Compound  Case  Method  Remark  Result
a free-standing (011) film of 8 cation layers cut from polar orthorhombic (Pca21) Hf0.5Zr0.5O2  polar axis c, Hf and Zr in alternate planes, with 3 HCl taken up on each face per 37 Å² cell  r2SCAN+rVV10  not checked against measurements; it may have no barrier to the lower form; only metastable  mean bond length in cation layer 7 (counted from the polarization's positive face) 2.118 Å; mean bond length in cation layer 8 (counted from the polarization's positive face) 2.219 Å
(111)-cut slab of cubic ZrO$_{2}$ (P$\bar{4}$3m) with 8 cationic layers and vacuum on both sides  clean slab with symmetry constraints  r2SCAN+rVV10  not checked against measurements; keeps its phase only while its symmetry is held  mean bond length in cation layer 7 (counted from the face with the higher vacuum level) 2.179 Å; mean bond length in cation layer 8 (counted from the face with the higher vacuum level) 2.180 Å
substrate-free HfO$_{2}$ film with a thickness of 8 cation layers, cut parallel to the (101) plane of the polar Pca21 crystal  polar along c, each face carrying 3 H$_{2}$O per 36 Å² surface cell  r2SCAN+rVV10  not checked against measurements; it may have no barrier to the lower form; only metastable  mean bond length in cation layer 7 (counted from the polarization's positive face) 2.128 Å; mean bond length in cation layer 8 (counted from the polarization's positive face) 2.124 Å